Simulation summary

Calculations on HNEtMe adsorbed on amorphous SiO2 with 4.1 OH per nm² (coverage 0.69 per nm², intact) with r2SCAN+rVV10 (remark: one small patch, and a learned potential made the glass; the surface is metastable, as it has a lower form; at best metastable, as a reacted form is lower in r2SCAN+rVV10) yield a shortest hydrogen bond (O-H···N, from the surface's H to the acceptor) of 1.48 Å and a largest change in C-N bond length on adsorption of 0.018 Å.
Calculations on MeCHO adsorbed on Si(100)-(2×1), with one OH and one H on each dimer, and every OH on the same side of the row (0.85 intact molecules per nm²) with r2SCAN+rVV10 (remark: at best metastable, as a reacted form is lower in r2SCAN+rVV10) yield a shortest hydrogen bond (O-H···O, from the surface's H to the acceptor) of 1.68 Å, a largest change in C-O bond length on adsorption of 0.012 Å, a largest change in C-C bond length on adsorption of -0.009 Å and a largest change in C-H bond length on adsorption of -0.009 Å.